Computed values

Q: What does ωB97M-V/SMD//B3LYP-D4 give for F⁻-induced Ge–O bond scission in the GeO2 model cluster Ge(OH)3-OGe(OH)3 in water (+1 explicit H2O, [etchant] = 1 M, associative route) (remark: this method missed its lab check; with so few waters the barrier may be far off)?
A: The largest free energy barrier at 25 °C measured from the reactants or any preceding minimum is 61.1 kJ mol⁻¹ and the log10 of the per-bond transition state theory rate in s⁻¹ at 25 °C in 1 M etchant is 2.1.

Q: What does ωB97M-V/C-PCM//B3LYP-D4 give for aqueous Ge-O scission with H3PO4 as the etching species (Ge(OH)3-OSiH3 cluster for SiGe oxide) (with 6 extra explicit water molecules and 1 M etchant, via an associative route other than the lowest route identified) (remark: this method missed its lab check)?
A: The largest free energy barrier at 25 °C measured from the reactants or any preceding minimum is 63.1 kJ mol⁻¹.

Task: estimate the LC-ωPBE-D3(BJ)/SMD//B3LYP-D4 result for the aqueous cleavage of the Ge-Ge bond of Ge(OH)-Ge at a corner of a ten-atom cage cut from germanium and capped with H, as on a (111) face (a cluster model of germanium) by F⁻ (direct reaction in 1 M etchant without forming an adduct, 3 extra explicit solvent waters) (remark: this method missed its lab check; ωB97M-V's barriers for Ge and SiGe are far above those from measured etch rates).
Answer: largest free energy barrier at 25 °C measured from the reactants or any preceding minimum 158.5 kJ mol⁻¹ and log10 of the per-bond transition state theory rate in s⁻¹ at 25 °C in 1 M etchant -15.0

Task: estimate the ωB97M-V/C-PCM//B3LYP-D4 result for aqueous Si-O bond rupture in the Si(OH)3-OSi(NH2)3 cluster model of Si oxynitride with HF as the etching species (3 additional explicit H₂O, etchant at 1 mol L⁻¹, associative reaction path) (remark: this method missed its lab check).
Answer: largest free energy barrier at 25 °C measured from the reactants or any preceding minimum 42.6 kJ mol⁻¹ and log10 of the per-bond transition state theory rate in s⁻¹ at 25 °C in 1 M etchant 5.3

Task: estimate the ωB97M-V/C-PCM//B3LYP-D4 result for the aqueous cleavage of the Ga-O bond of Ga(OH)2(H2O)-OGa(OH)2(H2O) (a cluster model of Ga2O3) by H3PO4 (3 further explicit waters, etchant at 1 mol/L, a path on which the metal first binds the new group) (remark: this method missed its lab check; the metal has fewer neighbors than in many solids, so may react far more easily than its film; the metal may hold too few waters; ωB97M-V's barriers on metals are below measured ones; forms with a further bridge, which can be much lower, were left out).
Answer: largest free energy barrier at 25 °C measured from the reactants or any preceding minimum 35.2 kJ mol⁻¹ and log10 of the per-bond transition state theory rate in s⁻¹ at 25 °C in 1 M etchant 6.6

Task: estimate the ωB97M-V/C-PCM//B3LYP-D4 result for the aqueous cleavage of the Si-Cl bond of Si(SiH3)3-Cl (a cluster model of silicon after a halogen's etch) by HF (2 further explicit waters, etchant at 1 mol/L, associative path) (remark: this method missed its lab check).
Answer: largest free energy barrier at 25 °C measured from the reactants or any preceding minimum 75.8 kJ mol⁻¹ and log10 of the per-bond transition state theory rate in s⁻¹ at 25 °C in 1 M etchant -0.5

Q: What does LC-ωPBE-D3(BJ)/SMD//B3LYP-D4 give for the aqueous cleavage of the Si-O bond of Si(GeH3)3-OH (a cluster model of SiGe) by acid hydrolysis with H3O⁺ (3 further explicit waters, etchant at 1 mol/L, associative path) (remark: this method missed its lab check; probably too high, as the hydronium must stay beside the bond)?
A: The largest free energy barrier at 25 °C measured from the reactants or any preceding minimum is 62.2 kJ mol⁻¹ and the log10 of the per-bond transition state theory rate in s⁻¹ at 25 °C in 1 M etchant is 1.9.

Task: estimate the PBE0-D3(BJ)/SMD//B3LYP-D4 result for Si–N scission by 2 HF(aq) in the Si(CH3)3-NHSiH3 cluster representing SiCN (microsolvated by 3 additional H2O, c(preassociated etchant) = 1 mol/L, associative path) (remark: this method missed its lab check; ωB97M-V's Si-N barriers are far below those from measured etch rates).
Answer: largest free energy barrier at 25 °C measured from the reactants or any preceding minimum 40.3 kJ mol⁻¹ and per-bond log10 TST rate (rate in s⁻¹) for 1 M preassociated etchant at T = 25 °C 5.7

Q: What does PBE0-D3(BJ)/SMD//B3LYP-D4 give for the aqueous oxidation of the Si-Si bond of SiH(OSiH3)2-SiH3 (a cluster model of silicon's native oxide) by H2O2 with HCl (3 further explicit waters, etchant at 1 mol/L, its parts already together, an alternative to the lowest path found, multistep oxidation) (remark: this method missed its lab check)?
A: The largest free energy barrier at 25 °C measured from the reactants or any preceding minimum is 107.3 kJ mol⁻¹.

Q: What does ωB97M-V/C-PCM//B3LYP-D4 give for OH⁻-mediated Si–N bond scission in the SiCN model cluster SiF3-NHCH3 in water (+3 explicit H2O, 1 M etchant, associative route, 2nd alternative to the lowest route found) (remark: this method missed its lab check; ωB97M-V's Si-N barriers are far below those from measured etch rates)?
A: The largest free energy barrier at 25 °C measured from the reactants or any preceding minimum is 42.3 kJ mol⁻¹.

Task: estimate the LC-ωPBE-D3(BJ)/SMD//B3LYP-D4 result for aqueous-phase Si–O bond breaking by HF in the Si(OH)3-OC(O)CH3 cluster modelling deposited SiO2 (3 additional explicit H₂O, etchant at 1 mol L⁻¹, associative reaction path) (remark: this method missed its lab check).
Answer: largest free energy barrier at 25 °C measured from the reactants or any preceding minimum 41.0 kJ mol⁻¹ and log10 of the per-bond transition state theory rate in s⁻¹ at 25 °C in 1 M etchant 5.6

Task: estimate the LC-ωPBE-D3(BJ)/SMD//B3LYP-D4 result for the aqueous cleavage of the Si-O bond of Si(OH)2-O in the ring Si(OH)2O(SiH2O)3 (a cluster model of SiO2) by F⁻ with NH4⁺ (microsolvated by 3 additional H2O, c(preassociated etchant) = 1 mol/L, associative path) (remark: this method missed its lab check).
Answer: largest free energy barrier at 25 °C measured from the reactants or any preceding minimum 66.6 kJ mol⁻¹ and per-bond log10 TST rate (rate in s⁻¹) for 1 M preassociated etchant at T = 25 °C 1.1